According to MACE-MPA-0 (machine-learned potential), ordered Cd0.75Zn0.25S0.25Te0.75 in R3m has an elastic constant C44 of 12.52 GPa, a Poisson's ratio (Hill average) of 0.334, a longitudinal speed of sound in a polycrystal of 3.362 km/s, a transverse speed of sound in a polycrystal of 1.677 km/s and an elastic Debye temperature of 175.9 K.